DFT results

According to r²SCAN, the tetragonal Cu₅HgSn₂Te₄Se₄ (110) surface in P4̄2m, tetragonal has a surface energy σ of 0.36 J/m^2.
At the HSE06 level, AgScSe2 in R-3m shows a calculated direct band gap of 2.54 eV.
At the r²SCAN level, cubic ScIr₃H in Pm3̄m, cubic shows a shear modulus μ of 147 GPa and a modulus of elasticity in tension of 371 GPa.
According to r²SCAN+rVV10, orthorhombic InGeP in Pmn2₁, orthorhombic has a static dielectric constant of 14.3.
At the PBEsol level, rhombohedral AgNb₃Ru₃Te₈ in R3, rhombohedral shows a density of 8.02 g/cm³, an E_compound − E_competing phases of 123 meV/atom and a DOS(EF) of 0.63 per eV per atom.
According to Boltzmann equation in r²SCAN, tetragonal MgCo₂O₄ in P4₁22, tetragonal (remark: without scattering by spins) has a r2SCAN Boltzmann-transport lattice thermal conductivity anisotropy (highest/lowest direction) at room temperature of 1.05, a minimum principal component of κph(300 K) from the BTE at the r²SCAN level of 30.47 W/mK and an average κL at room temperature (BTE, r2SCAN) of 31.02 W/mK.
According to r²SCAN+rVV10, orthorhombic CsIn₂SbAs in Pnma, orthorhombic has a formation energy of -0.41 eV/atom.
At the r²SCAN+rVV10 level, Y5GeTe4 in I4/m shows a magnetic moment of 0.00 μB/atom.
At the r²SCAN, with independent particles level, monoclinic Ta₃WNi₄B₄ in Pm, monoclinic shows a film k at 193 nm of 2.17, a n (film, λ = 193 nm) of 2.11 and a film thickness required to reach an optical density of 3 at 193 nm of 48 nm.
At the r²SCAN level, luzonite Ga3AlAs4 in P-43m shows an average volume per atom of 22.8 Å³ per atom.
At the AMSET without the carriers' screening of phonons (r²SCAN's bands fitted to HSE06's, with spin-orbit coupling) level, monoclinic In₂Se₃ in Cc, monoclinic (temperature: 600, bands: hse06, carriers: electrons, doping: 19) shows a μn at 600 K from AMSET of 13 cm²/Vs, an AMSET electron mobility along the second-best axis at 600 K of 15 cm²/Vs, a ratio of POP to total scattering rate for electrons in the pristine crystal at T = 600 K of 91 %, an electron POP scattering rate at 600 K (undoped crystal) of 238.3 per ps, an AMSET-calculated mobility at 600 K for an electron concentration of 10¹⁹ cm⁻³ of 12 cm²/Vs and an AMSET n-type conductivity at 600 K for n = 10¹⁹ cm⁻³ of 20 S/cm.
At the r²SCAN level, hexagonal TiVB₄ in P6/mmm, hexagonal shows a formation energy of -0.94 eV/atom.
At the G0W0@r²SCAN (with r²SCAN's spin-orbit coupling added) level, rhombohedral Na₂Li₂SrBi₂ in R3̄m, rhombohedral shows a calculated lowest direct energy gap at the G0W0 level including spin–orbit interaction of 1.03 eV and a calculated G₀W₀+SOC gap difference Eg(direct) − Eg(fundamental) of 0.02 eV.
At the HSE06 level, orthorhombic Zn₃Al₂As₄ in Amm2, orthorhombic shows a density of 4.73 g/cm³.
According to HSE06, orthorhombic Rb₂Tl₂HgMn₅Te₈ in P2₁2₁2, orthorhombic has a calculated band gap with SOC of 1.54 eV.
At the r²SCAN level, tetragonal ZnIn₂GeN₄ in I4̄2m, tetragonal (remark: without LO-TO splitting) shows a top zone-centre optical mode of 698 cm⁻¹.
According to derived from displacements and Berry phases for the dielectric response (r²SCAN+U), CaVO3 in Pnma has a mean infrared-active phonon frequency of 216 cm⁻¹.
At the r²SCAN+D4 level, orthorhombic CdSb₂Se₂S₂ in Pnma, orthorhombic shows a shear modulus μ of 12 GPa and a modulus of elasticity in tension of 32 GPa.
At the r²SCAN level, NaSrTa2O6 in R-3 shows an electrical resistivity at 300 K of 18.4 uOhm cm.
At the HSE06 level, monoclinic Ba₂NiTeO₆ in C2/m, monoclinic (remark: with a line 89% as strong at 265 cm⁻¹) shows a position of the strongest IR peak (HSE06) of 634 cm⁻¹.
According to r²SCAN, orthorhombic TlCu₂SbS₄ in C222, orthorhombic has a κ-weighted median phonon MFP (r2SCAN, BTE, 300 K) of 3.0 nm and a Γ_4ph/Γ_total of heat-carrying phonons at room temperature (r2SCAN, BTE) of 26.2 %.
According to Boltzmann equation in r²SCAN, cubic Gd₃PSe₃ in Pm3̄m, cubic (temperature: 300) (remark: without scattering by spins) has a mean phonon thermal conductivity at room temperature calculated with the r2SCAN functional of 5.7 W/mK, a minimum principal component of κph(300 K) from the BTE at the r²SCAN level of 5.75 W/mK and a r2SCAN Boltzmann-transport lattice thermal conductivity anisotropy (highest/lowest direction) at room temperature of 1.00.
According to TASK, monoclinic PtSi₂As₂ in P2₁/c, monoclinic has a calculated electronic band gap of 0.00 eV.
According to r²SCAN+rVV10, monoclinic Li₂BeSnTe₄ in Pc, monoclinic has a shear modulus μ of 14 GPa and a modulus of elasticity in tension of 37 GPa.
At the r²SCAN+rVV10 level, tetragonal TlSn₂Br₅ in I4/mcm, tetragonal shows a magnetic moment of 0.00 μB/atom.
According to strained cells' levels (r²SCAN, without spin-orbit coupling), tetragonal Li₂CdCl₄ in P4₁22, tetragonal (temperature: 600, bands: hse06, carriers: electrons, doping: 19) has a CBM deformation potential E_def of 1.7 eV.
At the r²SCAN+rVV10 level, the (100) surface of BPH4 in Pmma shows an ionization potential (IP) of 6.34 eV.
According to r²SCAN+U, CrRhMoO6 in P42nm has an average volume per atom of 10.5 Å³ per atom.
At the r²SCAN+rVV10 level, rhombohedral Li₂La₃Se₄ in R3̄m, rhombohedral shows a formation energy of -1.96 eV/atom.
At the Boltzmann equation in PET-MAD, on a structure that the potential relaxed and DFT didn't level, tetragonal Mg₃As₂ in I4₁/acd, tetragonal (temperature: 300) shows a proportion of lattice thermal conductivity due to interband phonon tunnelling at room temperature (Boltzmann transport, machine-learned interatomic potential) of 13.74 %, a relative contribution of four-phonon processes to the scattering of heat-carrying modes at room temperature, from the Boltzmann transport equation with a machine-learned potential of 4.4 %, a mean free path above which phonons carry half of the heat at room temperature (Boltzmann transport, machine-learned potential) of 109.6 nm, an a-axis lattice thermal conductivity at room temperature (BTE, machine-learned potential) of 3.19 W/mK, a lattice thermal conductivity κb at room temperature from BTE calculations with an ML potential of 3.19 W/mK and a lattice thermal conductivity along [001] at room temperature obtained by solving the BTE with MLIP force constants of 2.66 W/mK.
At the r²SCAN level, trigonal Ba₂Sc₂O₄(CO₃) in P3̄m1, trigonal shows a magnetic moment of 0.00 μB/atom.
At the MPB, on r²SCAN with the gap of HSE06 level, monoclinic Y₂ScIrS₆ in P2₁/c, monoclinic shows a min. pitch of two adjacent waveguides operating at 1310 nm of 1041 nm.